Computed values

When monoclinic ScTaS4 (space group P2/m) is calculated with r2SCAN+rVV10, the cohesive energy per atom with spin-orbit coupling (SOC) is 5.58 eV/atom.
We ran r2SCAN meta-GGA on YTiP (space group P4/nmm) and found that its net magnetic moment μ is 0.18 μ_B/atom.
We ran r2SCAN meta-GGA on tetragonal Mg3Al (space group I4/mmm) and found that its Al-site V_zz is 0.60 ×10²¹ V/m², its Al quadrupolar asymmetry parameter η_Q is 0.00, its size of the Al NMR quadrupolar coupling C_Q is 2.14 MHz and its Al NQR frequency ν_NQR (highest line) is 0.642 MHz.
We ran r2SCAN shifted to the HSE06 gap on monoclinic PbLa2F8 (space group C2/m) and found that its E_onset (direct absorption, α = 1/μm) is 7.01 eV, its calculated onset–gap separation (E_onset − E_gap) is 0.06 eV, its E_onset (direct absorption, α = 10/μm) is 7.03 eV, its absorption coefficient at 589 nm from direct transitions is 0.00 per μm and its ideal solar cell efficiency for a 0.5 μm thick absorber with direct absorption only is 0.0 %.